According to r²SCAN+rVV10, a gain peak (mostly the O-H stretch of OH bonded to Hf; the higher in wavenumber of 2 such) in the infrared difference spectrum (after less before, reacting groups only, field normal to the surface, 20 cm-1 line width) of the step O-HfCl(OH)2* + H2O → O-Hf(OH)3* + HCl (earlier: HfCl4 binds at O-H and loses Cl as HCl, then H2O replaces the grafted group's Cl with OH, releasing HCl (twice)) on (101) surface of α-cristobalite SiO2 with 4.9 Q³ silanols/nm² (lateral cell size 1.6 nm²) (remark: such values missed their lab check in r2SCAN+rVV10; the product may have lower forms) has a band position (harmonic approximation) of 3928 cm^-1.